Calculated properties

RPBE gives LuNi2Si2 (I4/mmm) (remark: not checked against measurements) a ρλ along the a axis at constant λ of 12.0 ×10⁻¹⁶ Ω m², a ρ₀λ product along c (constant mean free path approximation) of 7.49 ×10⁻¹⁶ Ω m² and a ρλ averaged over directions at constant λ of 9.99 ×10⁻¹⁶ Ω m².

rev-vdW-DF2//r2SCAN+rVV10 gives the reaction O-H* + O-SiH2(NHtBu)* → (O)2SiH2* + tBuNH2 (later ligand exchange; following O-H* + SiH2(NHtBu)2 → O-SiH2(NHtBu)* + tBuNH2; the grafted Si is bonded to one O of the surface) on hydroxylated α-Al2O3(0001), with 15.3 bridging OH per nm² (1.37 nm² cell) (remark: not checked against measurements; the by-product is still bonded) a ΔE_r to the adsorbed product state, prior to desorption of 0.46 eV.

r2SCAN ΔSCF on r2SCAN+rVV10 geometries predicts that a Hf atom (in C9H17HfN2; bonded to 2 N and 5 C, and to N of the surface) of the adsorbed product of the step HfCp(NMe2)3 → Hf(C5H5)(NMe2)2* + NMe2* on clean TiN(100) slab (θ = 0.86 nm⁻²) (remark: its lab check passed, but had no case like this; the program warned about the relaxation's electronic state; its calibration, in a metal, may not carry over; the product may have lower forms; less sure for a transition metal in a compound) has a Hf 4f7/2 binding energy (referenced to the Fermi level, calibrated to one measured line) of 15.61 eV.

DFT-r2SCAN predicts that 3C-SiC:B (F-43m, [B] = 3.0×10²¹ cm⁻³, 6.25% of C sites) (periodically repeated neutral dopants, lattice constants fixed at the undoped r2SCAN values, no SOC) (remark: not checked against measurements) has a dopant scattering strength for holes 0.17 eV from the band edge at scattering vector 1.02 Å⁻¹, as rms matrix element times cell volume of 100 eV Å³.

r2SCAN+rVV10//rev-vdW-DF2 predicts that NH2 on W(110) (remark: the same calculation in rev-vdW-DF2 missed its lab check) has an E_form using NH3 gas and H2 gas as references of -1.45 eV.

DFT-PBEsol gives the band of the rock of CH3 bonded to N (mixed with the Hf-N stretch of N bonded to two C and Hf; the 3rd highest in wavenumber of 3 such; one mode per cell) at the reacting site after the step N-H* + Hf(NMe2)4 → N-Hf(NMe2)3* + HNMe2 on AlN(10-10) with NH2 and H coadsorbed one per site on all first-layer Al and N atoms respectively (0.9 nm² per periodic cell) (remark: not checked against measurements; the product may have lower forms) an IR intensity per cell with the field normal to the surface of 3.5 km/mol.

transition-state theory on HSE06-D3(BJ)//r2SCAN+rVV10 gives the reaction O-[C6H11]* + Ru(EtCp)2 → O-Ru(EtCp)* + [C6H11]EtCp (Ru(EtCp)2 = bis(ethylcyclopentadienyl)ruthenium) at a full inhibitor layer of 3-hexyne (bound by hexyne + H* → C6H11*; 2.7 per nm²), less one molecule per cell, on amorphous TiO2 with 4.1 OH per nm² (1.46 nm² cell, gas at 10 Pa) (remark: not checked against measurements; an unconfirmed saddle; one patch of a glass that a learned potential made; with estimated vibrations) a log10[k(250 °C)/s⁻¹] for the adsorbed precursor state reacting of -13.1.

harmonic transition-state theory on RPBE//rev-vdW-DF2 gives the surface reaction TiF4* + AlI2* → AlFI2* + TiF3* on the Al-terminated γ-TiAl(110) surface (remark: may include the slab's own magnetism) a log10 of the reverse rate constant in s⁻¹ at 300 °C, per site at unit coverages of 11.2.

DFT-HSE06 gives antisite silicon on the carbon sublattice (SiC) in 4H-SiC (lowest-energy configuration for each charge state) (remark: not checked against measurements) a hydrostatic strain-induced shift in formation energy for charge state q = 0 at ΔV/V = -1.5% of 341 meV, a hydrostatic strain-induced shift in formation energy for charge state q = 0 at ΔV/V = +1.5% of -333 meV, a formation enthalpy change of the defect in charge state 0 with -2% equibiaxial strain in the (001) plane of 823 meV, a formation enthalpy change of the defect in charge state 0 with +2% equibiaxial strain in the (001) plane of -782 meV, a formation enthalpy change of the defect in charge state 0 with uniaxial loading along [100] to -1% strain, preferred orientation of 159 meV and a formation enthalpy change of the defect in charge state 0 with uniaxial loading along [100] to +1% strain, preferred orientation of -159 meV.

rev-vdW-DF2 gives the reaction AlH2(N(CH3)2)* → AlH(N(CH3)2)* + H* on Al-terminated Al3Ti(110) (remark: this method missed its lab check) a forward barrier E_a,fwd, referenced to the adsorbed reactant of 0.40 eV and an apparent activation barrier, referenced to the gas-phase reactant of -1.86 eV.

transition-state theory on ωB97M-V//PBE0-D3(BJ) with Lindemann falloff predicts that the gas-phase reaction Al(N(CH3)2)2(hfac) → AlH(N(CH3)2)(hfac) + CH3NCH2 (hfac: hexafluoroacetylacetonate) (remark: this method missed its lab check on main-group rates) has a common logarithm of the gas-phase rate coefficient in s⁻¹ at 300 °C, N2 pressure 100 Pa of -7.3.

CCSD(T)-corrected RPA+rSE//r2SCAN+rVV10 gives adsorbed CO on amorphous SiO2 at an OH coverage of 4.1 groups per nm² (coverage 0.69 × 10¹⁴ cm⁻², molecular state) (remark: this method missed its lab check; one small patch, and a learned potential made the glass; the surface is metastable, as it has a lower form) an E_ad (negative values indicate attraction to the surface) of -0.28 eV.

DFT-HSE06 gives a cobalt atom occupying a lanthanum lattice site (CoLa) in A-La2O3 (lowest-energy configuration for each charge state) (remark: not checked against measurements) a charge-state transition level (0/-) referenced to the VBM of 2.12 eV, a pressure coefficient of the (0/-1) transition level relative to the valence band maximum of 8 meV/GPa and a pressure coefficient of the (0/-1) transition level relative to the conduction band, as depth below the CBM of -3 meV/GPa.

rev-vdW-DF2 gives an adlayer of MoCp on Mo(110) (1.75 nm² cell) (remark: not checked against measurements; lies above a mixture of thinner and denser layers in rev-vdW-DF2) an average formation energy per adsorbate at a coverage of 1.1 nm⁻², relative to bulk Mo and gas-phase CH4 and H2 of 4.46 eV and an average formation energy per adsorbate at a coverage of 2.3 nm⁻², relative to bulk Mo and gas-phase CH4 and H2 of 4.50 eV.

RPBE//rev-vdW-DF2 predicts that the dissociation step H2(a) → 2 H(a) over Ru(0001) with an adlayer of 5.9 C2H5 per nm² (slab cell with a surface area of 1.02 nm²) (remark: getting through the layer probably has a higher barrier; no saddle, as the path falls straight to the products) has a proposed-path peak energy vs. separately adsorbed products of 1.12 eV and an E_max(proposed path) − E(gas-phase reactant) of 0.19 eV.

r2SCAN+rVV10 predicts that EtI adsorbed on amorphous HfO2 with 6.7 OH per nm² (coverage 0.84 × 10¹⁴ cm⁻², molecular state) (remark: not checked against measurements; one small patch, and a learned potential made the glass) has an E_ad (negative values indicate attraction to the surface) of -0.84 eV.

DFT-r2SCAN predicts that Gd,Ta-codoped polar orthorhombic Hf0.5Zr0.5O2 (Pca2₁) with 6.25% Gd and 6.25% Ta on the cation sites (fully relaxed Hf14Zr14Gd2Ta2O64 supercell, one special quasi-random structure) (remark: not checked against measurements) has an average high-frequency dielectric constant ε_∞ of 4.89.

ωB97X-D3(BJ) predicts that the gas-phase ligand exchange RhF6 + BH3 → RhHF5 + BH2F has a Rh–F bond distance (reacting bond, first reactant) of 1.81 angstrom, a MBO of the reacting Rh–F bond in reactant 1 of 0.90, a net charge on the Rh atom in reactant 1 by Hirshfeld partitioning of 1.05 e, a R_B–H (reacting bond in reactant 2) of 1.20 angstrom, a Mayer bond order of the second reactant's reacting boron–hydrogen bond of 0.98 and a Hirshfeld (stockholder) charge of boron in the second reactant of 0.18 e.

DFT-r2SCAN predicts that the complex formed by phosphorus on a lattice site and the oxygen interstitial (P_{Ge}–O_{i}) in α-Ge (at the measured lattice, charge +1, atom: O with 1 P at 1.57 Å and 1 Ge at 1.84 Å, part of the defect) has a ground-state q_Bader(O) of -1.46 e.

ωB97M-V//r2SCAN+rVV10 predicts that the reaction N-H* + GeH4 → N-GeH3* + H2 on amorphous Si3N4, surface groups: 4.3 NH2/nm² + 4.3 NH/nm² (in-plane cell area 1.16 nm²) (remark: r2SCAN+rVV10 missed its lab check on barriers; its edge-sharing tetrahedra may be unusually reactive; one patch of a glass that a learned potential made; the slab has a lower form) has a ΔE‡ (from the adsorbed state) of 2.09 eV and a ΔE‡ relative to the separated reactants of 1.70 eV.

LC-ωPBE-D3(BJ)/SMD//B3LYP-D4 gives the aqueous cleavage of the Si-N bond of SiF3-NHSiH3 (a cluster model of silicon nitride) by H3PO4 with H3O⁺ (3 further explicit waters, etchant at 1 mol/L, its parts already together, an alternative to the lowest path found, associative path) (remark: this method missed its lab check; ωB97M-V's Si-N barriers are far below those from measured etch rates) a Gibbs free energy barrier at 25 °C (largest rise from the reactants or any preceding minimum) of 65.7 kJ mol⁻¹.

LAK on r2SCAN geometries predicts that an O atom (bonded to 3 In and 1 Ga; 3.63 Å from the defect) at interstitial H (charge +1; as a hydroxyl; nearest metals Ga at 2.4 Å, Ga at 2.5 Å, In at 2.6 Å, In at 2.9 Å and In at 3.1 Å) in amorphous indium-gallium oxide (1:2 In:Ga) (remark: such values missed their lab check; a learned potential made the glass) has a ¹⁷O quadrupole coupling constant (C_Q) of 2.61 MHz.

DFT-r2SCAN predicts that an O atom (bonded to 1 In, 1 Ga and 1 Zn; 3.81 Å from the defect) at interstitial H (charge -1; as a hydroxyl; nearest metals Ga at 2.4 Å, Zn at 2.7 Å, In at 2.7 Å, In at 2.9 Å and Ga at 2.9 Å) in low-density amorphous structure of InGaZnO4 at 4.75 grams per cubic centimetre (remark: not checked against measurements; a learned potential made the glass; it may ionize in a larger cell; metals trap two of the electrons, and in HSE06 such forms are almost never as stable as charge +1; without the cell's charged background, about 0.2 eV higher per unit of positive charge; with the core hole its sign may differ) has an initial-state O 1s core-level shift (CLS) from the mean O binding energy in the defect-free film of -0.19 eV and an O 1s BE shift (initial state only, same atom, defective minus pristine) of 0.04 eV.

r2SCAN+rVV10 predicts that a cluster of 4 Ti atoms on adsorbate-free Si(100) in the p(2×2) buckled-dimer reconstruction (unreacted with the surface) (remark: this method missed its lab check; may include a change of the surface itself; an atom lies within the surface; a much lower form may have been missed; the flat form isn't level) has an energy of the heaped or upright form less the flat-lying form of 1.26 eV.

DFT-r2SCAN gives an In atom (bonded to 6 O; 3.44 Å from the defect) at an O vacancy holding one H (charge +1; as H on metal; the missing O was bonded to 2 In and 2 Ga; nearest metals In at 2.2 Å, Ga at 2.4 Å, Ga at 2.4 Å, In at 2.8 Å and Ga at 3.4 Å) in amorphous indium-gallium oxide (1:1 In:Ga) (remark: not checked against measurements; a learned potential made the glass; without the cell's charged background, about 0.2 eV higher per unit of positive charge; with the core hole its sign may differ) an initial-state In 1s core-level shift (CLS) from the mean In binding energy in the defect-free film of 0.20 eV and an In 1s BE shift (initial state only, same atom, defective minus pristine) of -0.06 eV.

DFT-HSE06 gives interstitial oxygen in amorphous indium gallium zinc oxide (In:Ga:Zn = 1:4:1) (site that forms a peroxide in charge state 0, with O–Ga bond lengths of 1.95 and 2.09 Å for one O and 1.92 and 1.96 Å for the other, E_F at the CBM, referenced to ½O2) (remark: a learned potential made the glass; not checked against measurements, and a related check on crystals missed; one site in one model) a defect formation energy, q = 0 of 1.37 eV and a defect formation energy, q = -2 of -1.63 eV.

DFT-r2SCAN gives a cobalt atom occupying a silicon lattice site (CoSi) in TiSi2 (Fddd) (remark: not checked against measurements) a dissolution energy of Co with elemental bulk Co and Si as reference states of 1.44 eV.

RPBE//r2SCAN+rVV10 predicts that the reaction Sb (adatom) + As (top layer) → Sb (top layer) + As (adatom) (an adatom's exchange into the top layer) on clean Si(001)-2×1, with its top layer of As (2.36 nm² cell) (remark: not checked against measurements; a lower path may exist) has an activation energy of 1.45 eV and an activation energy of the reverse reaction of 0.31 eV.

r2SCAN+rVV10 gives F2 on unpassivated, bare Ir(111) (coverage 0.98 per nm², reacted: split into 2 × F (on Ir), 1 F-F bond opened) a change in nonlocal dispersion energy on adsorption of -0.16 eV.

HSE06 on r2SCAN geometries predicts that an O atom (neighbours Zn at 1.93 Å (which has 4 O), Zn at 1.96 Å (4 O), In at 2.05 Å (6 O); 2.9 Å from the defect) at interstitial H (charge -1; as H on metal; nearest metals In at 1.8 Å, Ga at 2.7 Å, In at 2.9 Å, Ga at 3.3 Å and Ga at 3.7 Å) in amorphous indium gallium zinc oxide with an atomic ratio of In:Ga:Zn = 2:2:1 (remark: such values missed their lab check; a learned potential made the glass; usually not the lowest form at this charge; includes a lasting rearrangement of the glass) has a ¹⁷O quadrupole coupling constant (C_Q) of 4.64 MHz and an asymmetry parameter η of the electric field gradient tensor of 0.48.

optB88-vdW//rev-vdW-DF2 predicts that the reaction Ru(acac)(CO)2* → Ru(acac)(CO)* + CO* on Al-terminated RuAl(100) (acac: acetylacetonate) (remark: this method puts whole depositions too far uphill) has a reaction energy for separately adsorbed reactants and products of 0.78 eV.

RPBE-D3//r2SCAN+rVV10 gives O2 on Si0.5Ge0.5(100)-(2×1):Cl, one Cl on every dimer atom (coverage 0.82 × 10¹⁴ cm⁻², molecular state) (remark: not checked against measurements; one random arrangement of the alloy; at best metastable, as a reacted form is lower in r2SCAN+rVV10; a bond of the surface opens) an E_ad (negative values indicate attraction to the surface) of -0.39 eV.